Calculated properties

Crystal  System  Method  Remark  Result
fluorinated wurtzite ZnO(10-10), with 11.9 F per nm²  surface F atom (bonded to 3 Zn; 1.9 Å below the surface's top heavy atom; one of 4 alike)  r2SCAN+rVV10  the surface is metastable, as it has a lower form  shortest bond length F-Zn 1.98 Å; longest bond length F-Zn 2.08 Å
bare a-InGaZnO4  F atom (bonded to 2 Zn of the surface) of reacted ClF3 (split into ClF2 (on In and O) and F (on Zn)), coverage 0.86 per nm²  r2SCAN+rVV10  one small patch, and a learned potential made the glass; other products may be lower  shortest bond length F-Zn (to the surface) 1.96 Å; longest bond length F-Zn (to the surface) 2.01 Å; height above the adsorbate-free surface's top heavy atom -0.1 Å